Simulation summary

C5H9N9O2S (space group P-1, #2) by r2SCAN+rVV10 -> G 7.5 GPa, modulus of elasticity in tension 19.7 GPa, Poisson's ratio ν 0.32, density ρ 1.73 g/cm^3, K 15.4 GPa, elastic anisotropy index Aᵁ 8.4
La2PdPtO6 (space group C2/m, #12) by r2SCAN -> zz component of the La electric-field-gradient tensor in its principal axis system -16.1 ×10²¹ V/m², (Vxx − Vyy)/Vzz at the La site 0.87, magnitude of CQ(La) 80.2 MHz, highest-frequency La NQR line 15.8 MHz